r2SCAN with HSE06's shift gives Ti0.6Al0.31Hf0.09O1.845 glass (remark: a learned potential made the glass) a calculated optical band gap E_g from the Tauc plot of 4.145 eV and an index of refraction at 633 nm of 2.165.
r2SCAN with HSE06's shift predicts that Hf0.68Sr0.32O1.68 glass (remark: a learned potential made the glass) has a calculated optical band gap E_g from the Tauc plot of 5.507 eV and an index of refraction at 633 nm of 1.964.
r2SCAN with HSE06's shift predicts that SiAlOxNy glass (Si:Al = 69:31, O:N = 63:37) (remark: a learned potential made the glass) has a calculated optical band gap E_g from the Tauc plot of 5.314 eV and an index of refraction at 633 nm of 1.748.
r2SCAN with HSE06's shift predicts that Si0.89Sr0.11O1.89 glass (remark: a learned potential made the glass) has a calculated optical band gap E_g from the Tauc plot of 7.076 eV and an index of refraction at 633 nm of 1.501.